PBEsol gives a substitutional gold impurity at the zinc site (Au_Zn) in intermetallic Ca2MgZnBi4 (C2) (1-in-4 replacement) a substitution energy of -0.63 eV.

vdW-DF-cx gives a neutral rhodium-site vacancy (V_Rh) in intermetallic Mg2ZrRh (C2/m) (relative to the pure elements, supercell of 32 atoms) (remark: doubtful: it includes the strain energy of another functional's geometry) a formation energy of 2.41 eV.

r2SCAN predicts that a substitutional lutetium impurity at the europium site (Lu_Eu) (site 2 of 2) in europium thiosilicate (P21/m) (doped with 25% lutetium) (remark: doubtful) has a net spin moment of the cell of 20.62 μB and a largest spin moment on one atom of 6.884 μB.

optPBE-vdW gives the (0001) surface plane of MgCoO3 (magnesium cobalt oxide) (R-3) (d_slab = 4.5 Å) (remark: doubtful: it includes the strain energy of another functional's geometry) a surface energy of 1.29 J/m2.

SOGGA predicts that a neutral native nickel interstitial (Ni_i) in intermetallic Ni3Ga7 (Im-3m) (40-atom host supercell) has a density of states within about 0.4 eV of the Fermi level of 0.289 states/eV per atom.

r²SCAN+D3(BJ) predicts that Ta4WSe10 (tantalum tungsten selenide) (Cm) has a volume of 21.7 Å³/atom.

HISS gives a nanosheet of rhodium(III) bromide (C2/m) (1 layer thick) a computed band gap of 3.63 eV.

mTASK predicts that As substituting for Bi in MgBi2O6 (P42/mnm) (12.5% As) has a computed widest gap near the Fermi level of 0.621 eV and a computed gap between filled and empty levels of 0.621 eV. Measurements on undoped MgBi2O6 (P42/mnm) find an optical gap of 1.61 eV (diffuse reflectance).